LC-ωPBE predicts that a Ge dangling bond (backed by three Ge) near the interface of GeO2 on Ge(111) (1.0 Å into the Ge from interface 1, total charge 0, reaction: Ge• + H2 → Ge-H + H) (remark: one path at one site in one model; the released atom ends up bonded, not free; may include a change elsewhere in the stack; not checked against measurements) has an apparent activation energy relative to the separated neutral dangling bond and gas-phase H2 of 1.82 eV and an energy of the final state with respect to the neutral dangling bond plus free H2 of 0.20 eV.